DFT results

BiAs3 [R-3m], neutral As vacancy, 32-atom cell; GGA-PBEsol; maximum host-atom displacement: 1.427 Å